Calculated properties

We ran r2SCAN+D3(BJ) on substitutional Ti on the Sb site in a sheet of SbBO3 (1 out of 6) and found that its net magnetic moment of the simulation cell (spin only) is 1 μ_B and its highest spin magnetic moment among all atomic sites is 0.643 μ_B.
When neutral antisite Ag on the Sb sublattice in RbNaAgSb (space group P2_1/m) (calculated in a cell of 32 atoms) is calculated with revTPSS (remark: doubtful), the net magnetic moment of the simulation cell (spin only) is 0.206 μ_B and the highest spin magnetic moment among all atomic sites is 0.008 μ_B.
We ran LC-ωPBE on neutral antisite La on the Li sublattice (site 2 of 3) in Li3LaAt6 (space group C2) (calculated in a cell of 30 atoms) and found that its net magnetic moment of the simulation cell (spin only) is 2 μ_B and its highest spin magnetic moment among all atomic sites is 0.517 μ_B.
We ran MVS on substitutional W on the vanadium site in Ca3V2O8 (space group C2/m) (1 out of 8) and found that its net magnetic moment of the simulation cell (spin only) is 0.991 μ_B and its highest spin magnetic moment among all atomic sites is 0.743 μ_B.
When neutral antisite Fe on the Si sublattice in L21 ZrFe2Si (calculated in a cell of 32 atoms) is calculated with GGA-PBEsol (remark: doubtful: the moment doesn't fit the electron count, so bands are partly filled on this k-mesh), the net magnetic moment of the simulation cell (spin only) is 4.893 μ_B and the highest spin magnetic moment among all atomic sites is 2.962 μ_B.
When substitutional Mo on the Ga site in InGaS3 (space group P6_1) (1 out of 6) is calculated with r2SCAN meta-GGA, the net magnetic moment of the simulation cell (spin only) is 1 μ_B and the highest spin magnetic moment among all atomic sites is 0.671 μ_B.
We ran r2SCAN+D3(BJ) on substitutional W on the vanadium site in NaCaVO4 (space group Cmcm) (1 out of 4) and found that its net magnetic moment of the simulation cell (spin only) is 1 μ_B and its highest spin magnetic moment among all atomic sites is 0.286 μ_B.
When a neutral native Br interstitial in Cs3RbBr4 (space group I4/mmm) (calculated in a cell of 32 atoms) is calculated with r2SCAN+rVV10, the net magnetic moment of the simulation cell (spin only) is 1 μ_B and the highest spin magnetic moment among all atomic sites is 0.464 μ_B.